Computed values

## SrMg3SnN4 (Cm), neutral N vacancy (site 4 of 4), 27-atom cell
PBEsol+D3(BJ) results
remark: doubtful: the run may have ended in a false, metastable or unconverged electronic or spin state
net spin moment of the cell: 0.000 μB
largest spin moment on one atom: 0.000 μB

## LaZnIn (P63mc), Ge dopant on an In site (Ge_{In}), site fraction 1/8
PBEsol results
substitution energy: -0.36 eV

## NbGeTe4 (Cmc21), 2D sheet, 2-layer slab
HSE12s results
density of states within about 0.2 eV of the Fermi level: 0.314 states/eV per atom

## Mg2MnCl6, neutral Cl vacancy (V_{Cl}) (next to 1 Mg and 2 Mn) in a sheet, supercell of 27 atoms
HISS results
electron affinity: 3.11 eV

## Sr4Cr3O10 (I4/mmm), N dopant on an O site (N_{O}) (site 2 of 4), 5% N substitution
r²SCAN results
remark: not the ground state; doubtful
spin polarisation near the Fermi level: 99.92 %
net spin moment of the cell: 11 μB

## Ti2Ni3Si4(110) (Cmce), d_slab = 7.0 Å
r2SCAN+rVV10 results
density of states within about 0.2 eV of the Fermi level: 0.500 states/eV per atom

## HfFe5 (F-43m)
r²SCAN results
volume: 13.3 Å³/atom

## Zn7S3Se4 (R3m)
HSE06 results
calculated widest gap near the Fermi level: 2.514 eV
calculated gap between filled and empty levels: 2.514 eV

## CaAu3Sn3(010) (P21/m), d_slab = 9.4 Å
r²SCAN results
calculated band gap: 0.00 eV

## Na5HCl4 (I4/mmm)
TPSS results
hole mass (harmonic mean over directions): 3.170 m_e

## Pb2TiSnO6 (P4/mmm)
PBEsol results
volume: 12.8 Å³/atom

## Ru2PtGa4 (I4/mmm), Ni dopant on a Pt site (Ni_{Pt}), site fraction 1/4
HSE06 results
density of states within about 0.4 eV of the Fermi level: 0.278 states/eV per atom